Ta2Cr2C3 [C2/m], wavelength: 633, thickness: 10 by DFT (PBEsol) -> CIE 1976 colour parameter b* 2, chroma √(a*² + b*²) 4, integrated solar absorptance A_sol of an optically flat surface 42 %, visible light transmittance of a film 10 nm thick 24 %, energy width of the hyperbolic regime 0.00 eV, reflectance difference between polarizations at 633 nm 9 points
TiTa [P4/nmm], wavelength: 555, thickness: 200 by DFT (PBEsol) -> CIE 1976 colour parameter b* 0.0, chroma √(a*² + b*²) 4, integrated solar absorptance A_sol of an optically flat surface 33 %, visible light transmittance of a film 200 nm thick 0.00 %, energy width of the hyperbolic regime 0.00 eV, reflectance difference between polarizations at 555 nm 0 points
Sr6RhPt [P-31c], wavelength: 633, thickness: 10 by r2SCAN meta-GGA -> CIE 1976 colour parameter b* 6, chroma √(a*² + b*²) 7, integrated solar absorptance A_sol of an optically flat surface 43 %, visible light transmittance of a film 10 nm thick 51 %, energy width of the hyperbolic regime 0.00 eV, reflectance difference between polarizations at 633 nm 2 points
La8Ge5Te [I-4], wavelength: 633, thickness: 10 by DFT (PBEsol) -> CIE 1976 colour parameter b* 1, chroma √(a*² + b*²) 1, integrated solar absorptance A_sol of an optically flat surface 49 %, visible light transmittance of a film 10 nm thick 27 %, energy width of the hyperbolic regime 0.00 eV, reflectance difference between polarizations at 633 nm 3 points
ZrMoN [P4/nmm], wavelength: 555, thickness: 200 by DFT (PBEsol) -> CIE 1976 colour parameter b* -9, chroma √(a*² + b*²) 9, integrated solar absorptance A_sol of an optically flat surface 46 %, visible light transmittance of a film 200 nm thick 0.00 %, energy width of the hyperbolic regime 0.00 eV, reflectance difference between polarizations at 555 nm 3 points
Mn3Pd5 [Cmmm], wavelength: 827, thickness: 10 by r2SCAN meta-GGA -> CIE 1976 colour parameter b* -3, chroma √(a*² + b*²) 4, integrated solar absorptance A_sol of an optically flat surface 41 %, visible light transmittance of a film 10 nm thick 13 %, energy width of the hyperbolic regime 0.00 eV, reflectance difference between polarizations at 827 nm 3 points
HfCrSi [Pnma], wavelength: 555, thickness: 200 by DFT (PBEsol) -> CIE 1976 colour parameter b* 7, chroma √(a*² + b*²) 8, integrated solar absorptance A_sol of an optically flat surface 43 %, visible light transmittance of a film 200 nm thick 0.00 %, energy width of the hyperbolic regime 0.00 eV, reflectance difference between polarizations at 555 nm 4 points
ScNi4P3 [Pnma], wavelength: 633, thickness: 10 by r2SCAN meta-GGA -> CIE 1976 colour parameter b* 4, chroma √(a*² + b*²) 4, integrated solar absorptance A_sol of an optically flat surface 45 %, visible light transmittance of a film 10 nm thick 28 %, energy width of the hyperbolic regime 0.00 eV, reflectance difference between polarizations at 633 nm 14 points
V5GaC2 [Immm], wavelength: 633, thickness: 10 by r2SCAN meta-GGA -> CIE 1976 colour parameter b* 1, chroma √(a*² + b*²) 2, integrated solar absorptance A_sol of an optically flat surface 42 %, visible light transmittance of a film 10 nm thick 21 %, energy width of the hyperbolic regime 0.00 eV, reflectance difference between polarizations at 633 nm 10 points
CaCu3Mn2Ru2O12 [Pn-3], wavelength: 633, thickness: 10 by r2SCAN meta-GGA -> CIE 1976 colour parameter b* 3, chroma √(a*² + b*²) 4, integrated solar absorptance A_sol of an optically flat surface 67 %, visible light transmittance of a film 10 nm thick 51 %, energy width of the hyperbolic regime 0.00 eV, reflectance difference between polarizations at 633 nm 0 points
CrB-type LaGa [Cmcm], wavelength: 633, thickness: 10 by DFT (PBEsol) -> CIE 1976 colour parameter b* 3, chroma √(a*² + b*²) 6, integrated solar absorptance A_sol of an optically flat surface 41 %, visible light transmittance of a film 10 nm thick 19 %, energy width of the hyperbolic regime 0.00 eV, reflectance difference between polarizations at 633 nm 2 points
Cr2C [P-31m], wavelength: 633, thickness: 10 by DFT (PBEsol) -> CIE 1976 colour parameter b* 2, chroma √(a*² + b*²) 2, integrated solar absorptance A_sol of an optically flat surface 36 %, visible light transmittance of a film 10 nm thick 17 %, energy width of the hyperbolic regime 0.00 eV, reflectance difference between polarizations at 633 nm 1 points
DyIr2Si2 [P4/nmm], wavelength: 633, thickness: 10 by r2SCAN meta-GGA -> CIE 1976 colour parameter b* 5, chroma √(a*² + b*²) 5, integrated solar absorptance A_sol of an optically flat surface 45 %, visible light transmittance of a film 10 nm thick 30 %, energy width of the hyperbolic regime 0.00 eV, reflectance difference between polarizations at 633 nm 20 points
Fe4AlGe [C2/m], wavelength: 633, thickness: 10 by r2SCAN meta-GGA -> CIE 1976 colour parameter b* 2, chroma √(a*² + b*²) 5, integrated solar absorptance A_sol of an optically flat surface 40 %, visible light transmittance of a film 10 nm thick 25 %, energy width of the hyperbolic regime 0.00 eV, reflectance difference between polarizations at 633 nm 3 points
Mo5Ge3 [I4/mcm], wavelength: 250, thickness: 10 by DFT (PBEsol) -> CIE 1976 colour parameter b* 0.0, chroma √(a*² + b*²) 3, integrated solar absorptance A_sol of an optically flat surface 38 %, visible light transmittance of a film 10 nm thick 15 %, energy width of the hyperbolic regime 0.00 eV, reflectance difference between polarizations at 250 nm 5 points
PrSbTe [P4/nmm], wavelength: 555, thickness: 200 by DFT (PBEsol) -> CIE 1976 colour parameter b* -6, chroma √(a*² + b*²) 9, integrated solar absorptance A_sol of an optically flat surface 51 %, visible light transmittance of a film 200 nm thick 0.00 %, energy width of the hyperbolic regime 0.25 eV, reflectance difference between polarizations at 555 nm 1 points
C36 MgNi2 [P6_3/mmc], wavelength: 1000, thickness: 10 by r2SCAN+rVV10 -> CIE 1976 colour parameter b* 6, chroma √(a*² + b*²) 6, integrated solar absorptance A_sol of an optically flat surface 33 %, visible light transmittance of a film 10 nm thick 27 %, energy width of the hyperbolic regime 0.00 eV, reflectance difference between polarizations at 1000 nm 3 points
La2N [R-3m], wavelength: 633, thickness: 10 by r2SCAN meta-GGA -> CIE 1976 colour parameter b* 30, chroma √(a*² + b*²) 31, integrated solar absorptance A_sol of an optically flat surface 44 %, visible light transmittance of a film 10 nm thick 44 %, energy width of the hyperbolic regime 0.00 eV, reflectance difference between polarizations at 633 nm 11 points
L10 MnGa [P4/mmm], wavelength: 633, thickness: 10 by r2SCAN meta-GGA -> CIE 1976 colour parameter b* 3, chroma √(a*² + b*²) 3, integrated solar absorptance A_sol of an optically flat surface 43 %, visible light transmittance of a film 10 nm thick 25 %, energy width of the hyperbolic regime 0.00 eV, reflectance difference between polarizations at 633 nm 3 points
K2Sb3Te6 [C2/m], wavelength: 633, thickness: 10 by r2SCAN+rVV10 -> CIE 1976 colour parameter b* -1, chroma √(a*² + b*²) 2, integrated solar absorptance A_sol of an optically flat surface 60 %, visible light transmittance of a film 10 nm thick 23 %, energy width of the hyperbolic regime 0.22 eV, reflectance difference between polarizations at 633 nm 13 points
Y3Bi2Te [P-3m1], wavelength: 1340, thickness: 10 by r2SCAN+rVV10 -> CIE 1976 colour parameter b* 0.0, chroma √(a*² + b*²) 3, integrated solar absorptance A_sol of an optically flat surface 61 %, visible light transmittance of a film 10 nm thick 36 %, energy width of the hyperbolic regime 0.00 eV, reflectance difference between polarizations at 1340 nm 20 points
SrNi2Ir3 [P6/mmm], wavelength: 633, thickness: 10 by DFT (PBEsol) -> CIE 1976 colour parameter b* -4, chroma √(a*² + b*²) 4, integrated solar absorptance A_sol of an optically flat surface 29 %, visible light transmittance of a film 10 nm thick 13 %, energy width of the hyperbolic regime 0.00 eV, reflectance difference between polarizations at 633 nm 0 points
Bi5Cu4S10 [C2/m], wavelength: 555, thickness: 200 by DFT (PBEsol) -> CIE 1976 colour parameter b* -4, chroma √(a*² + b*²) 4, integrated solar absorptance A_sol of an optically flat surface 58 %, visible light transmittance of a film 200 nm thick 0.00 %, energy width of the hyperbolic regime 0.08 eV, reflectance difference between polarizations at 555 nm 2 points
Ti5ON4 [Immm], wavelength: 633, thickness: 10 by r2SCAN meta-GGA -> CIE 1976 colour parameter b* 17, chroma √(a*² + b*²) 17, integrated solar absorptance A_sol of an optically flat surface 20 %, visible light transmittance of a film 10 nm thick 57 %, energy width of the hyperbolic regime 0.00 eV, reflectance difference between polarizations at 633 nm 0 points
YGe3 [Cmcm], wavelength: 633, thickness: 10 by DFT (PBEsol) -> CIE 1976 colour parameter b* 6, chroma √(a*² + b*²) 6, integrated solar absorptance A_sol of an optically flat surface 33 %, visible light transmittance of a film 10 nm thick 22 %, energy width of the hyperbolic regime 0.00 eV, reflectance difference between polarizations at 633 nm 22 points
Ti5Mo3 [C2/m], wavelength: 633, thickness: 10 by r2SCAN+rVV10 -> CIE 1976 colour parameter b* 2, chroma √(a*² + b*²) 3, integrated solar absorptance A_sol of an optically flat surface 35 %, visible light transmittance of a film 10 nm thick 23 %, energy width of the hyperbolic regime 0.00 eV, reflectance difference between polarizations at 633 nm 7 points
Y4SnTe3 [Cmmm], wavelength: 300, thickness: 10 by r2SCAN meta-GGA -> CIE 1976 colour parameter b* 1, chroma √(a*² + b*²) 2, integrated solar absorptance A_sol of an optically flat surface 57 %, visible light transmittance of a film 10 nm thick 46 %, energy width of the hyperbolic regime 0.00 eV, reflectance difference between polarizations at 300 nm 1 points
Sc3RhSi3 [Pnma], wavelength: 555, thickness: 200 by DFT (PBEsol) -> CIE 1976 colour parameter b* 0.0, chroma √(a*² + b*²) 1, integrated solar absorptance A_sol of an optically flat surface 48 %, visible light transmittance of a film 200 nm thick 0.00 %, energy width of the hyperbolic regime 0.00 eV, reflectance difference between polarizations at 555 nm 8 points